DFT results

When Mg₄SnSe₂STe₂ [Pm] is calculated with HSE03 (remark: doubtful: it includes the strain energy of another functional's geometry), the formation energy referenced to the R3m phases of Mg₄SnS₃Te₂ and Mg₄SnSe₃Te₂ is 4.152 meV atom⁻¹.